{"compound": "initially bare Ir(100), after adsorbing 10.2 F per nm²", "system": "1.18 nm² cell", "method": "r2SCAN+rVV10", "remark": "from a provisional projection", "mean ICOHP per F–Ir bond, added F with 2 Ir neighbours [eV]": -2.29, "average F–Ir ICOBI of added F atoms coordinated to 2 Ir": 0.25}
{"compound": "monoclinic HfO2", "space_group": "P21/c", "system": "N on O's site next to S on O's site, charge +1, at a 3-fold site of O, C1 symmetry, local vibrational mode: the only one", "method": "PBEsol at r2SCAN's lattice", "remark": "its lab check passed, but had no case like this; may lie within the host's longitudinal optical band", "harmonic vibrational frequency [cm⁻¹]": 834}
{"compound": "Al–Sb bond scission in AlCl2(H2O)-SbH2, a molecular model of AlSb, via acidic hydrolysis with H3O⁺ in water", "system": "3 extra explicit H2O, [etchant] = 1 M, hydrolysis pathway", "method": "r2SCAN-D4/SMD//B3LYP-D4", "remark": "this method missed its lab check; includes the metal's uptake of water; the metal may hold too few waters", "reactant-complex free energy at 25 °C, referenced to the free reactants [kJ mol⁻¹]": 16.3, "G_rel(TS) referenced to separated reactants, Al-Sb bond cleavage plus H transfer, 25 °C [kJ mol⁻¹]": 35.2, "Gibbs energy ΔG of the post-reactive complex relative to the reactants at infinite separation (25 °C) [kJ mol⁻¹]": -86.9}
{"compound": "α-Al2O3", "space_group": "R-3c", "system": "C on Al's site next to Ga on Al's site, in its lowest form at each charge", "method": "DD-r2SCAN", "remark": "not checked against measurements", "(+2/+3) thermodynamic transition level above the valence band edge [eV]": 1.26, "pressure coefficient of the (+3/+2) transition level relative to the valence band maximum [meV/GPa]": -15, "pressure dependence of the (+3/+2) level depth below E_C, d(E_C − E_T)/dP [meV/GPa]": 65}
{"compound": "Sn diffusion along the coincidence interface of Mo(001) with TiN(001)", "system": "matched at 8:9 surface cells, rotated by 45°, TiN strained by -0.7% and -0.7%", "method": "DFT (PBEsol)", "remark": "the same calculation in r2SCAN missed its lab check; an idealized interface", "migration barrier of the Sn_Mo–V_Mo complex in the [010] direction [eV]": 2.41, "migration barrier of the Sn_Mo–V_Mo complex in the [-100] direction [eV]": 2.41, "barrier to tin migration by an interstitial or interstitialcy mechanism along [010] [eV]": 2.28, "barrier to tin migration by an interstitial or interstitialcy mechanism along [-100] [eV]": 2.28}
{"compound": "amorphous Ga-Zn oxide (Ga:Zn = 1:5)", "system": "O atom (neighbours Zn at 1.93 Å (which has 3 O), Zn at 1.97 Å (4 O), Zn at 2.01 Å (4 O), Zn at 2.02 Å (4 O); 2.79 Å from the defect) at an O vacancy (charge 0; the missing O was bonded to 5 Zn; nearest metals Zn at 1.9 Å, Zn at 2.0 Å, Zn at 2.1 Å, Zn at 2.4 Å and Zn at 2.6 Å)", "method": "r2SCAN meta-GGA", "remark": "such values missed their lab check; a learned potential made the glass", "¹⁷O NMR quadrupolar coupling parameter C_Q [MHz]": -3.35, "EFG asymmetry parameter η": 0.74}
{"compound": "β-Si3N4(0001) (6.0 NH2/nm², 6.0 NH/nm²)", "system": "C atom (bonded to 3 H and O; one of 4 alike) of intact adsorbed Ti(OMe)4, coverage 0.67 × 10¹⁴ cm⁻²", "method": "HSE06 ΔSCF on r2SCAN+rVV10 geometries", "remark": "not checked against measurements", "core-level C 1s binding-energy shift (relative to C bonded to 3 H and O in gaseous Ti(OMe)4) [eV]": -1.33}
{"compound": "amorphous gallium-zinc oxide (2:1 Ga:Zn)", "system": "H atom (neighbours Ga at 1.65 Å (which has 3 O), Ga at 1.90 Å (4 O); nearest O at 2.45 and 2.47 Å) at an O vacancy holding one H (charge -1; as H on metal; the missing O was bonded to 2 Ga and 2 Zn; nearest metals Ga at 1.6 Å, Ga at 2.1 Å, Zn at 2.4 Å, Zn at 3.3 Å and Zn at 3.4 Å)", "method": "LAK on r2SCAN geometries", "remark": "such values missed their lab check, which had only other elements; a learned potential made the glass; metals trap two of the electrons; includes a lasting rearrangement of the glass", "²H QCC (C_Q) [MHz]": 0.064, "EFG asymmetry parameter η": 0.27}
{"compound": "MoO2Cl2 on unterminated 4H-SiC(11-20)", "system": "coverage 0.93 × 10¹⁴ cm⁻², molecular state", "method": "r2SCAN+rVV10", "remark": "partly dissociated, with a bond stretched by over 18%", "shortest adsorbate–surface Cl–Si distance [Å]": 2.14, "shortest adsorbate–surface Mo–C distance [Å]": 2.05, "shortest adsorbate–surface O–Si distance [Å]": 1.69, "largest Δd(Mo-Cl) on adsorption [Å]": 0.434, "largest Δd(Mo-O) on adsorption [Å]": 0.186}
{"compound": "hexagonal lanthanum(III) oxide", "space_group": "P-3m1, #164", "system": "Ge_La-N_O associate, charge +3, spin 1/2, on the O site with 4 La at a mean 2.39 Å, about C1 symmetry, nucleus: O with 5 La at 2.42 to 2.99 Å, 3.08 Å from the atom with the most spin", "method": "PBEsol on HSE06 geometries", "¹⁷O isotropic hyperfine coupling constant [MHz]": -5.88, "¹⁷O anisotropic HFCC A_aniso (A∥ = A_iso + 2A_aniso) [MHz]": -7.39, "¹⁷O quadrupole coupling constant [MHz]": 0.71, "spin-up minus spin-down electron count in the atom's Voronoi cell [electrons]": 0.049}
{"compound": "amorphous indium-gallium oxide (2:1 In:Ga)", "system": "O atom (neighbours Ga at 1.82 Å (which has 4 O), Ga at 1.94 Å (5 O), In at 2.16 Å (6 O)), pristine structure from quench run 5, 1 eV line broadening, absolute energy scale set by the measured peak of ZnO", "method": "r2SCAN with half a core hole", "remark": "such values missed their lab check; a learned potential made the glass", "oxygen K-edge XAS onset (0.25 Mb cross-section threshold) [eV]": 532.31, "absorption-weighted mean photon energy ⟨E⟩ at the O K edge from 528 to 548 eV [eV]": 539.15, "energy position of peak 1 of 3 in the O K-edge X-ray absorption near-edge structure [eV]": 534.7, "energy position of oxygen K-edge XANES peak 2 of 3 [eV]": 538.9, "E_peak (O K-edge absorption, peak 3 of 3) [eV]": 545.8}
{"compound": "gaseous Mo(MeCp)(NO)", "system": "name: (methylcyclopentadienyl)(nitrosyl)molybdenum", "method": "binary-encounter-Bethe (BEB) theory on G0W0 levels//ωB97X-D3(BJ)", "remark": "not checked against measurements; a ground state's spin is unsure", "maximum total ionisation cross section by electron impact [Å²]": 25.2, "position of the maximum in the electron ionisation cross-section [eV]": 72}
{"compound": "an N vacancy with added 2 H near the interface of Si3N4 on the polar faces of GaN", "system": "5.1 Å into the amorphous Si3N4 from interface 1, the Ga face, (0001), of GaN against Si3N4", "method": "HSE06 hybrid DFT", "remark": "one site in one model; includes a wider rearrangement of the stack; its rebonding leaves an atom further out short of a bond; the passivant doesn't stay bonded at the defect; not checked against measurements", "total energy gain from adding 2 free H atoms, charge state +3 throughout [eV]": 6.56, "energy to remove 2 H atoms to the free-atom limit, Fermi level at the top of the GaN valence band [eV]": 6.56}
{"compound": "HfZrO4", "space_group": "Pc", "system": "Ga on Hf's site next to N on O's site, an ordered alloy, in its lowest form at each charge", "method": "HSE06 hybrid DFT", "remark": "the supercell may bias an open shell's anisotropy; not checked against measurements", "change in charged-state formation energy at E_F = VBM, q = +1, hydrostatic ΔV/V = -1.5% [meV]": 57, "change in charged-state formation energy at E_F = VBM, q = +1, hydrostatic ΔV/V = +1.5% [meV]": -80, "strain-induced shift in formation energy under -2% in-plane biaxial strain on (001), q = +1, E_F = E_VBM [meV]": 12, "strain-induced shift in formation energy under +2% in-plane biaxial strain on (001), q = +1, E_F = E_VBM [meV]": -126, "ΔE^f (q = +1, E_F = E_v, σ ∥ [100], ε = -1%) [meV]": 0, "ΔE^f (q = +1, E_F = E_v, σ ∥ [100], ε = +1%) [meV]": -14}
{"compound": "In-Ga-Zn oxide (amorphous, 4:1:1 metal atomic ratio)", "system": "O atom (neighbours In at 2.06 Å (which has 5 O), Zn at 2.13 Å (5 O), In at 2.15 Å (6 O), In at 2.29 Å (7 O)), quenched, defect-free, sample ID 7", "method": "r2SCAN ΔSCF", "remark": "not checked against measurements; a learned potential made the glass", "O 1s BE shift vs. mean O BE of the defect-free film [eV]": -0.28}
{"compound": "second intermediate formed when F⁻ cleaves the Si-Ge bond of Si(OH)2F-GeH3 (cluster model of SiGe) in water", "system": "3 further explicit waters, etchant at 1 mol/L, associative path; at this point: with the bond broken and a new group on the center", "method": "B3LYP-D4/C-PCM", "length of the Si–Ge bond to the leaving group [Å]": 4.224}